First-principles data

1. reconstructed a-SiO<sub>2</sub> surface with OH, further modified with 1.4 HCl per nm², recoil ejection of H2O from the surface, outward-normal kick to the whole H<sub>2</sub>O, not covalently bound, O 2.30 Å below the topmost atom, 1.45 nm² surface cell at 0 K: DFT (r2SCAN) (remark: a learned potential made the glass) mean O-H bond length within the group (before the kick) 0.97 Å, O-H distance at its nearest contact with the surface (before the kick) 1.60 Å, total Bader charge of the group (before the kick) 0.02 e, Bader charge of the kicked O (before the kick) -1.35 e
2. cubic BN, manganese on the boron site: DD-RSH-CAM distance from the Mn atom to its nearest neighbour, N (charge +2) 1.75 Å, displacement of the Mn atom from the lattice site (charge +2) 0.02 Å, distance from the Mn atom to its nearest neighbour, N (charge +1) 1.77 Å, displacement of the Mn atom from the lattice site (charge +1) 0.06 Å, distance from the Mn atom to its nearest neighbour, N (charge 0) 1.79 Å, displacement of the Mn atom from the lattice site (charge 0) 0.00 Å
3. amorphous InGaZnO_x (In/Ga/Zn molar ratio 1/1/2), O atom (bonded to 3 In and 1 Ga; 3.63 Å from the defect) at interstitial H (charge +1; as a hydroxyl; nearest metals Ga at 2.5 Å, In at 2.7 Å, Zn at 2.7 Å, Zn at 2.7 Å and Zn at 2.9 Å): DFT (r2SCAN) (remark: not checked against measurements; a learned potential made the glass; without the cell's charged background, about 0.2 eV higher per unit of positive charge; with the core hole its sign may differ) initial-state O 1s binding-energy shift (relative to its element's mean in the defect-free film) 0.20 eV, initial-state O 1s binding-energy shift (relative to the same atom without the defect) 0.06 eV
4. SnF4(001), reaction Sn(NMe2)4* → Sn vacancy + Sn(NMe2)4(g) at a top Sn atom (originally bonded to 6 F), 1.65 nm² cell: rev-vdW-DF2//r2SCAN+rVV10 (remark: not checked against measurements; a state may be metastable) desorption energy of the etch product 3.99 eV
5. rock-salt MgO, gold on the magnesium site, net spin moment: 1 μB for charge 0, 0 μB for charge -1: r2SCAN + one-dimensional multiphonon theory with HSE06 coupling (remark: from an extrapolated curve; other routes probably dominate; such values missed their lab check badly, and real capture can be far faster) direct multiphonon capture cross-section at 300 K (hole capture at charge -1) 9.3e-23 cm²
6. amorphous Ga<sub>2</sub>O<sub>3</sub>, Ga atom (bonded to 4 O; 3.96 Å from the defect) at an O vacancy (charge 0; the missing O was bonded to 4 Ga; nearest metals Ga at 1.2 Å, Ga at 1.7 Å, Ga at 2.2 Å, Ga at 2.5 Å and Ga at 3.5 Å): DFT (r2SCAN) (remark: not checked against measurements; a learned potential made the glass; with the core hole its sign may differ) initial-state Ga 1s binding-energy shift (relative to its element's mean in the defect-free film) 0.37 eV, initial-state Ga 1s binding-energy shift (relative to the same atom without the defect) -0.01 eV
7. AsH<sub>3</sub> on unpassivated, bare Al(111), adsorbed without dissociation, 0.91/nm²: vdW-DF2 (remark: the same calculation in r2SCAN+rVV10 missed its lab check) adsorption energy (negative if bound) -0.18 eV
8. zinc-blende GaAs (F-43m), B on Ga's site next to O on As's site, charge -1, Cs symmetry, local vibrational mode: the highest of 4, mainly a stretch of O-B: DFT (r2SCAN) harmonic wavenumber 1321 cm-1, harmonic wavenumber (64-site cell, one k-point) 1307 cm-1, harmonic wavenumber (¹⁰B in place of ¹¹B at the defect's B) 1360 cm-1, harmonic wavenumber (¹⁸O in place of ¹⁶O at the defect's O) 1291 cm-1
9. a-Al<sub>2</sub>O<sub>3</sub>/a-InGaZn<sub>4</sub>O<sub>7</sub> stack, O atom (bonded to 3 Al at 1.74 to 1.91 Å and 1 Zn at 2.05 Å; 2.4 Å from the defect's centre; 2.1 Å into the amorphous Al2O3 from the interface) at an O vacancy (charge 0; 0.1 Å into the amorphous Al2O3 from the interface) in a stack: hybrid DFT (HSE06) (remark: one small model of the interface; includes a wider rearrangement of the stack) intrinsic-atomic-orbital (IAO) charge of O (ground state) -0.96 e
10. shorted MIM capacitor with a wurtzite AlN(0001) dielectric and Pt(111) electrodes, 8 cation planes thick, fcc Pt strained to fit the film, abrupt single-domain model, with 1/3 N removed for each outermost cation at its top interface, polarized away from the top interface: TASK on r2SCAN+rVV10 geometries (remark: not checked against measurements; an electrode reconstructed) out-of-plane electric field in the film (negative if it opposes the polarization) 3.5 MV/cm
11. V_O + N near the interface of a-HfO<sub>2</sub> on a-Al<sub>2</sub>O<sub>3</sub>, at a depth of 0.1 Å in amorphous Al<sub>2</sub>O<sub>3</sub> from interface 1: hybrid DFT (HSE06) (remark: one site in one model; the defect moves or rebonds away from this site; its depth differs with its charge; this method missed its lab check) isotropic N-14 hyperfine coupling of the atom with the most spin (charge state +4) 53.5 MHz
12. RuTi (Pm-3m), Cl migration by the interstitial mechanism, under 1 bar of Cl2, as if the solution stayed dilute and no compound formed: PBEsol + harmonic transition-state theory on rescaled r2SCAN geometries and vibrations (remark: not checked against measurements) log10 of the permeability in atoms/(m s) (100 °C) -63.7, log10 of the permeability in atoms/(m s) (400 °C) -27.5, log10 of the permeability in atoms/(m s) (800 °C) -10.6
13. a shorted capacitor of wurtzite Al0.67Sc0.33N (0001) on Ti-ended TiN(111) and under W(110), 8 cation planes thick, ordered alloy with zigzag chains of the rarer cation, rock-salt TiN and bcc W strained to fit the film, abrupt single-domain model, polarized away from the top interface, at the interface that the polarization points away from: r2SCAN+rVV10 (remark: not checked against measurements; the bottom electrode is strained by up to 5.6%) areal density of contacts from the film's N to the electrode's W 18.1 per nm², shortest length of contacts from the film's N to the electrode's W 2.05 Å, mean length of contacts from the film's N to the electrode's W 2.30 Å, areal density of contacts from the film's Al to the electrode's W 18.1 per nm², shortest length of contacts from the film's Al to the electrode's W 2.68 Å, mean length of contacts from the film's Al to the electrode's W 3.05 Å
14. ordered inverse spinel O<sub>4</sub>SnZn<sub>2</sub> (P4<sub>1</sub>22, tetragonal), interstitial hydrogen: HSE06 + a hydrogenic model with r2SCAN's band mass (remark: a lower state may be missing; the host's gap may be too narrow) transition level above valence band (+1/0) 3.28 eV, transition level below conduction band (+1/0) 0.03 eV
15. amorphous indium gallium oxide with an atomic In:Ga ratio of 1:1, O atom (bonded to 3 In and 1 Ga; 3.75 Å from the defect) at an O vacancy with one H 3.4 Å away (charge -1; as H on metal; the missing O was bonded to 3 In and 1 Ga; the metals nearest to the vacant site are In at 1.5 Å, In at 2.0 Å, Ga at 2.2 Å, In at 3.3 Å and Ga at 3.6 Å): DFT (r2SCAN) (remark: such values missed their lab check; a learned potential made the glass; metals trap two of the electrons, and in HSE06 such forms are almost never as stable as charge +1; the sign means little, as η is near 1) quadrupole coupling C_Q of ¹⁷O 1.62 MHz, field-gradient asymmetry η 0.94
16. the reaction W(CO)6(g) + 4 CH3CH2OH(g) → W(s) + 6 CH3CHO(g) + 2 CO2(g): RPBE//rev-vdW-DF2 (remark: this method missed its lab check, putting depositions too far uphill) electronic reaction energy 0.64 eV, reaction free energy with each gas at 1 bar (200 °C) -1.80 eV, reaction free energy with each gas at 1 bar (300 °C) -2.23 eV, reaction free energy with each gas at 1 bar (400 °C) -2.66 eV